DFT results

r2SCAN meta-GGA predicts that rock-salt HfN (Fm-3m) has a density of states within about 0.2 eV of the Fermi level of 0.300 states/eV per atom and a mean Fermi velocity of 11.07 10⁵ m/s.